Computed values

Q: What does r²SCAN give for tetragonal perovskite BaTiO₃?
A: The E − E(Pm3̄m) is -4.27 meV/atom.

Q: What does SevenNet-0 (machine-learned potential) give for rhombohedral Sb [R3̄m]?
A: The E − E(Pm3̄m) is -36.29 meV/atom.

Q: What does LDA give for PbTiO₃ [Amm2]?
A: The E − E(Pm3̄m) is -14.53 meV/atom.

Q: What does PBEsol give for BaPbO3 [Imma] (started as C2/m)?
A: The E − E(Pm3̄m) is -25.72 meV/atom.